Simulation summary

[PBEsol] orthorhombic LaY3In2 (110) (Pmc2_1), 14.0-Å-thick slab: avg. NN distance r_NN = 3.120 Å, z_max − z_min of the slab's atomic positions = 12.50 Å, shortest interatomic distance = 2.980 Å
[HSE06] tetragonal Pb5S3Se2 (110) (I4/mmm), 6.0-Å-thick slab: avg. NN distance r_NN = 2.700 Å, z_max − z_min of the slab's atomic positions = 2.835 Å, shortest interatomic distance = 2.645 Å
[PBEsol] rhombohedral V3Cr3Ge2 (10-10) (R32), 9.4-Å-thick slab: avg. NN distance r_NN = 2.302 Å, z_max − z_min of the slab's atomic positions = 8.128 Å, shortest interatomic distance = 2.088 Å
[r2SCAN] cubic CuZnAs (110) (F-43m), 6.1-Å-thick slab: avg. NN distance r_NN = 2.407 Å, z_max − z_min of the slab's atomic positions = 4.453 Å, shortest interatomic distance = 2.361 Å